DFT results

With LDA, we obtain for a 2D form of SbVS₄ a formation energy per atom of -0.57 eV per atom.